crystal; symmetry; case; method; remark; result
BaBr6Ca2; P-31m; -; HSE06 hybrid DFT; -; volume per atom 37 Å³ per atom
Ruddlesden-Popper Sr3Fe2O6; I4/mmm; (101) surface, 7.5 Å film; r2SCAN meta-GGA; not the ground state; VBM depth below vacuum 3.6 eV